Simulation summary

According to r2SCAN, orthorhombic Sr₂Zr(CN₂)₄ in Pmna has an enthalpy of formation of -0.81 eV atom⁻¹.

According to PBEsol, cubic Li₂AuGe in F4̄3m has an enthalpy of formation of -0.51 eV atom⁻¹.

According to r2SCAN, tetragonal Nb₅GaB₂ in I4/mcm has an enthalpy of formation of -0.57 eV atom⁻¹.

According to r2SCAN, orthorhombic LiMg₂In₂ in Immm has an enthalpy of formation of -0.21 eV atom⁻¹.